* ScTi2Pt2In3 (Amm2, orthorhombic): r2SCAN electron occupation of the 5s subshell per indium atom 1.1, occupied In 5s band center relative to the Fermi level -6.24 eV, electron occupation of the 5p subshell per indium atom 2.4, occupied In 5p band center relative to the Fermi level -3.29 eV
* Ac2NpN2Te2 (C2/m): r2SCAN+rVV10 separation of the two highest valence bands in the VBM spin channel 0.02 eV
* Rh5Zn4In (P4/mmm, tetragonal): r2SCAN avg. Bader vol. (Rh) 16.5 Å3, avg. Bader vol. (Zn) 10.6 Å3, avg. Bader vol. (In) 14.1 Å3
* SrCrThN4 (P21/m, monoclinic): r2SCAN + SOC SOC-induced valence-band spin splitting 0.00 meV, valence-band spin-splitting coefficient α 0.00 eV Å, conduction-band spin splitting 0.00 meV, conduction-band spin-splitting coefficient α 0.00 eV Å
* TlNdMgCl6 (P-31c): r2SCAN+rVV10 CBM effective mass 2.00 m₀
* Ca3Te2S (P-3m1, trigonal): HSE06 calculated lowest direct bandgap 3.23 eV, bandgap calculated with spin–orbit coupling (SOC) 1.87 eV, calculated lowest direct bandgap including spin-orbit interaction 2.97 eV
* ordered Zr0.5Ti0.5Si (Pmn21, orthorhombic): r2SCAN intraband plasma frequency 2.52 eV, rms Fermi velocity ⟨v_F²⟩^(1/2) 4.08 ×10⁵ m/s, ρ·λ 32.8 ×10⁻¹⁶ Ω m², lowest plasma frequency ωp 2.49 eV, largest intraband plasma frequency 2.53 eV, product of resistivity and electron mean free path along the most favourable axis 31.9 ×10⁻¹⁶ Ω m²
* MoNi6Zn (P4/mmm, tetragonal): r2SCAN DOS at the Fermi level 0.25 per eV per atom